Simulation summary

Al(C2H5)Cl2 + Zn(C2H5)2 → Al(C2H5)2Cl + Zn(C2H5)Cl (gas-phase ligand exchange) | collision-limit rate theory on ωB97M-V//ωB97X-D3(BJ) (remark: not checked against measurements; no saddle was found, and the real rate may be far lower) | log10 P_rxn per collision (upper limit, 100 °C, high-P limit): -0.2 | log10 P_rxn per collision (upper limit, 200 °C, high-P limit): -0.3 | log10 P_rxn per collision (upper limit, 300 °C, high-P limit): -0.3 | log10 P_rxn per collision (upper limit, 400 °C, high-P limit): -0.4
Ta(CH3)3Cl2 + SiCl2 → Ta(SiCl3)(CH3)3Cl (insertion, gas phase) | collision-limit rate theory on ωB97M-V//ωB97X-D3(BJ) (remark: this method missed its lab check on rates; no saddle was found, and the real rate may be far lower; may be far slower at low pressure) | log10 P_rxn per collision (upper limit, 400 °C, high-P limit): -0.2